- boron interstitial at the coincident-site interface joining RuAl(110) to the Ta-terminated WC-type TaN(0001) face, one solute atom per 1.51 nm², matched at 6:10 surface cells, rotated by 24.7°, TaN strained by 1.6% and -0.5%: DFT (r2SCAN) (remark: this method missed its lab check; an idealized interface, with no sites tried inside the TaN; its electronic state is unsure; the host has moments that may be an artifact; the conductor would break within itself first) ΔW_sep per solute atom (Rice-Wang), solute on the RuAl fracture surface, negative for embrittlement -0.36 eV, shift in the work of separation per unit interface area due to segregation, for cleavage leaving the solute on RuAl -0.04 J/m²
- Cl on O's site in amorphous In-Ga-Zn oxide (In:Ga:Zn = 1:1:2), at an O site originally bonded to In at 2.04 Å, Zn at 2.07 Å, Zn at 2.10 Å, In at 2.17 Å, Fermi level at the conduction band minimum, against ½Cl2 and ½O2: HISS (remark: a learned potential made the glass; not checked against measurements; one site in one model; includes a lasting rearrangement of the glass) charged-state formation energy (q = +1) 1.20 eV, charged-state formation energy (q = -1) 1.40 eV
- gaseous IrOCl2⁺, singlet, cation of: dichlorooxoiridium: PBE0-D3(BJ)//ωB97X-D3(BJ) S–T gap E_triplet − E_singlet (without ZPVE) 0.13 eV
- methylated a-SiO2 (SiOCH model) with 2.8 Si-CH3 and 1.4 OH per nm², reaction O-[C3H9Si]* + RuCpEt(CO)2 → O-Ru(C5H5)(CO)2* + [C3H9Si]Et (RuCpEt(CO)2 = dicarbonyl(cyclopentadienyl)(ethyl)ruthenium) at a full inhibitor layer of (dimethylamino)trimethylsilane (bound by SiMe3(NMe2) + H* → SiC3H9* + C2H7N; 0.7 per nm²), 1.45 nm² cell, gas at 10 Pa: transition-state theory on optB88-vdW//r2SCAN+rVV10 (remark: not checked against measurements; a higher saddle may lie on the way; a spectator ligand has slipped on or left its metal; one patch of a glass that a learned potential made; the slab may have a lower form; with estimated vibrations) log10 of the rate constant from the adsorbed state in s⁻¹ at 250 °C -21.9
- a-HfO2 with a surface OH coverage of 6.7 per nm², reaction O-H* + MoO2Cl2 → O-MoO2Cl* + HCl at a full inhibitor layer of acetylacetone (enol) (bound by Hacac + OH* → C5H7O2* + H2O; 3.3 per nm²), 1.19 nm² cell, gas at 10 Pa: transition-state theory on HSE06-D3(BJ)//r2SCAN+rVV10 (remark: not checked against measurements; from a constrained structure, not a true saddle; one patch of a glass that a learned potential made; with estimated vibrations) log10 of the net turnover frequency in s⁻¹ at 250 °C, neglecting competing reactions -2.5, log10 of the net turnover frequency in s⁻¹ at 400 °C, neglecting competing reactions -2.2, log10 of the net turnover frequency in s⁻¹ at 550 °C, neglecting competing reactions -1.9
- Ag(111) (clean surface), ordered monolayer of the thiol C12H26S (R-SH → RS* + ½ H2, R = dodecyl), 3.97 molecules per nm², 2 per cell: rev-vdW-DF2 (remark: this kind of calculation missed its lab check; without the metal adatoms that real thiolates bind; such tilts were far too large) mean θ_tilt (tail axis to surface normal) 48 °
- interstitial oxygen in amorphous indium gallium oxide (In:Ga = 1:1), at a site where it rests at charge 0 as a peroxide ion, with O bonded to Ga at 1.90 Å, In at 2.18 Å, In at 2.53 Å, and O bonded to In at 2.13 Å, In at 2.43 Å: DFT (r2SCAN) (remark: a learned potential made the glass; not checked against measurements, and a related check on crystals missed; one site in one model) (-2/0) transition level above the valence band 0.63 eV
- SiH2(NHtBu)2 adsorbed on amorphous Al2O3 with 7.2 F per nm², coverage 0.45 per nm², intact: r2SCAN+rVV10 (remark: one small patch, and a learned potential made the glass; the surface is metastable, as it has a lower form; a bond of the surface opens) adsorbate net charge from Bader analysis 0.09 e, ΔE_vac on adsorption -0.66 eV